Computed values

1. CaPr2YZn2 (P21/m), (102) surface: DFT-r2SCAN surface energy per unit area 0.97 J m⁻²
2. monoclinic La6Ni6P16S (Cm), (010) surface plane, no spin: DFT-r2SCAN surface energy per unit area 1.09 J m⁻²
3. tetragonal Cs2Au (I4/mmm), (105) surface plane: r²SCAN+rVV10 surface energy per unit area 0.17 J m⁻²
4. HBr (Pnma), (120) surface: r²SCAN+D4 surface energy per unit area 0.10 J m⁻²
5. orthorhombic Cs3In2BiAs2 (Cmce), (001) surface plane: r²SCAN+rVV10 surface energy per unit area 0.18 J m⁻²
6. tetragonal Mo3Sb4AsTe2 (I4/mmm), (211) surface plane: r²SCAN+rVV10 surface energy per unit area 1.27 J m⁻²
7. rhombohedral ordered GeTe0.5Se0.5 (R3m), (10-17) surface plane: DFT-r2SCAN surface energy per unit area 0.24 J m⁻²
8. tetragonal magnesium germanium phosphide (MgGeP2) (P-4m2), (210) surface plane: DFT-r2SCAN surface energy per unit area 0.72 J m⁻²
9. Sc3GeSe2 (Immm), (105) surface: DFT-r2SCAN surface energy per unit area 0.74 J m⁻²
10. trigonal BaSn2S2 (P-3m1), (01-12) surface plane: r²SCAN+rVV10 surface energy per unit area 0.53 J m⁻²
11. orthorhombic CuAl4As3TeSe (Imm2), (101) surface plane: DFT-r2SCAN (remark: may be polar) surface energy per unit area 0.72 J m⁻²
12. MgBe4S5 (P21), (301) surface: r²SCAN+rVV10 surface energy per unit area 0.72 J m⁻²